Q: What does LDA give for a 2D sheet of WSeTe (remark: doubtful)?
A: The electron affinity is 4.06 eV.